Computed values

Task: estimate the DFT-r2SCAN result for H interstitial in amorphous In-Mg-O (In:Mg = 5:1) (-1 charge state, hydroxyl O coordinated to Mg (1.97 Å), In (2.19 Å) and Mg (2.49 Å), H 1.5 Å from its second-nearest O) (remark: a learned potential made the glass; this method's wavenumbers just missed their lab check).
Answer: ω(O-H), harmonic stretch 2632 cm^-1, interatomic distance of the O–H bond 1.019 Å and net charge on H by Bader partitioning 0.60 e

Task: estimate the DFT-r2SCAN result for H interstitial in amorphous In-Sb-O (In:Sb = 5:1) (charge +1, hydroxyl O bonded to In at 2.16, 2.20 and 2.41 Å, next O at 1.62 Å from H) (remark: a learned potential made the glass; this method's wavenumbers just missed their lab check).
Answer: ω(O-H), harmonic stretch 2980 cm^-1, interatomic distance of the O–H bond 1.002 Å and net charge on H by Bader partitioning 0.63 e

Task: estimate the DFT-r2SCAN result for interstitial H in amorphous In-Sc oxide (In:Sc = 5:1) (charge -1, as a hydroxyl whose O is bonded to In at 2.15 Å, In at 2.27 Å, with the next O 1.77 Å from H) (remark: a learned potential made the glass; this method's wavenumbers just missed their lab check).
Answer: ω(O-H), harmonic stretch 3410 cm^-1, interatomic distance of the O–H bond 0.980 Å and net charge on H by Bader partitioning 0.58 e

Task: estimate the DFT-r2SCAN result for H interstitial in amorphous In-W-O (In:W = 14:1) (charge -1, hydroxyl O bonded to In at 2.18, 2.21 and 2.27 Å, next O at 1.64 Å from H) (remark: a learned potential made the glass; this method's wavenumbers just missed their lab check).
Answer: ω(O-H), harmonic stretch 2916 cm^-1, interatomic distance of the O–H bond 1.005 Å and net charge on H by Bader partitioning 0.62 e

Task: estimate the DFT-r2SCAN result for a-In-Si-Zn-O (In:Si:Zn = 3:1:2) containing an H_i defect (charge state -1, H forms a hydroxyl on an O with two Zn neighbours (2.02, 2.10 Å) and one In (2.23 Å), nearest other O 2.06 Å from H) (remark: a learned potential made the glass; this method's wavenumbers just missed their lab check).
Answer: ω(O-H), harmonic stretch 3687 cm^-1, interatomic distance of the O–H bond 0.967 Å and net charge on H by Bader partitioning 0.56 e

Task: estimate the DFT-r2SCAN result for H interstitial in amorphous In-Sn-O (In:Sn = 5:1) (q = +1, hydroxyl with O–Sn = 2.04 Å and O–In = 2.11 Å, next O at 1.63 Å from H) (remark: a learned potential made the glass; this method's wavenumbers just missed their lab check).
Answer: ω(O-H), harmonic stretch 2984 cm^-1, interatomic distance of the O–H bond 0.999 Å and net charge on H by Bader partitioning 0.64 e

Task: estimate the DFT-r2SCAN result for an O vacancy with added 2 H near the interface of amorphous HfO2 on amorphous InGa3Zn2O8 (1.4 Å into the amorphous InGa3Zn2O8 from interface 1) (remark: one site in one model; the passivant doesn't stay bonded at the defect; this method missed its lab check).
Answer: harmonic O–H stretching wavenumber in charge state +4 3162 cm^-1, anharmonic O-H stretch wavenumber, charge state +4 2788 cm^-1, harmonic O–²H stretching frequency, charge state +4 2302 cm^-1 and O-D local vibrational mode (LVM) frequency with anharmonic correction, charge state +4 2108 cm^-1

Q: What does DFT-r2SCAN give for interstitial H in amorphous In-Ga-Mg oxide (In:Ga:Mg = 1:1:1) (charge -1, as a hydroxyl whose O is bonded to Mg at 2.05 Å, In at 2.11 Å, In at 2.36 Å, with the next O 1.64 Å from H) (remark: a learned potential made the glass; this method's wavenumbers just missed their lab check)?
A: The ω(O-H), harmonic stretch is 3101 cm^-1, the interatomic distance of the O–H bond is 0.995 Å and the net charge on H by Bader partitioning is 0.62 e.

Task: estimate the DFT-r2SCAN result for a-In-Ga-Sn-O (In:Ga:Sn = 4:1:1) containing an H_i defect (charge +1, hydroxyl O bonded to In at 2.15, 2.21 and 2.60 Å, next O at 1.63 Å from H) (remark: a learned potential made the glass; this method's wavenumbers just missed their lab check).
Answer: ω(O-H), harmonic stretch 2985 cm^-1, interatomic distance of the O–H bond 1.001 Å and net charge on H by Bader partitioning 0.62 e

Q: What does DFT-r2SCAN give for H interstitial in amorphous In-W-O (In:W = 5:1) (charge +1, hydroxyl O bonded to In at 2.10, 2.12 and 2.43 Å, next O at 1.72 Å from H) (remark: a learned potential made the glass; this method's wavenumbers just missed their lab check)?
A: The ω(O-H), harmonic stretch is 3412 cm^-1, the interatomic distance of the O–H bond is 0.980 Å and the net charge on H by Bader partitioning is 0.61 e.

Q: What does DFT-r2SCAN give for H interstitial in amorphous Ga-Sn-O (Ga:Sn = 1:1) (q = +1, hydroxyl with O–Ga = 1.86 Å and O–Sn = 2.09 Å, next O at 1.6 Å from H) (remark: a learned potential made the glass; this method's wavenumbers just missed their lab check)?
A: The ω(O-H), harmonic stretch is 2816 cm^-1, the interatomic distance of the O–H bond is 1.012 Å and the net charge on H by Bader partitioning is 0.63 e.